Formula	Symmetry	Case	Theory	Remark	Result
Ta4NbW	P4/mmm	(110) surface, d_slab = 9.2 Å	PET-OMat-S (machine-learned potential)	-	γ_surf 2.31 J/m2
Fe12CoNiPt2	I4/mmm	-	r2SCAN	-	heat of formation -0.13 eV per atom
LaAlGeO5	C2/c	neutral oxygen vacancy defect (next to 2 Al), 32-atom host supercell, chemical potentials taken from the elemental phases	r2SCAN	-	energy of formation 7.03 eV
cubic perovskite CsCdBr3	Pm-3m	-	LAK	doubtful	direction-averaged hole mass m_h (harmonic mean) 1.289 m_0
HfCrSi	Pnma	-	vdW-DF2	doubtful: it includes the strain energy of another functional's geometry	heat of formation -0.35 eV per atom
Li4IrO5	I4/m	-	HSE06	-	density of states within about 0.2 eV of the Fermi energy 0.274 states/eV per atom
Ti3Co4Ge4	Immm	-	PBEsol	-	volume 13.3 Å³ per atom
Zr4S5SeTe2	Pm	-	HSE06+D3(BJ)	-	calculated energy gap 0.37 eV
ZrW2O8	-	substitutional sulfur on the oxygen site (1-fold site) in a sheet, 1 of 24 replaced	r2SCAN	doubtful	VBM depth below vacuum 8.18 eV
ZrSiO4	I41/amd	Li substituting for Si, 1 in 6	LDA	doubtful: it includes the strain energy of another functional's geometry	substitutional energy 11.03 eV
YSc2CBi	P2/m	substitutional antimony on the bismuth site, 1 of 6 replaced	LDA	doubtful: it includes the strain energy of another functional's geometry	substitutional energy -0.50 eV
RuAsSe	P21/c	(001) surface, d_slab = 11.3 Å	TASK	-	calculated energy gap 0.00 eV